Calculations on orthorhombic As3N5 [Imm2] with PET-OMat-S (machine-learned potential) yield a compression modulus of 82 GPa. With DFT (PBEsol), we obtain for rocksalt yttrium monoantimonide [Fm-3m] a compression modulus of 66 GPa. Experiment gives it a bulk modulus of 66 GPa (NaCl type).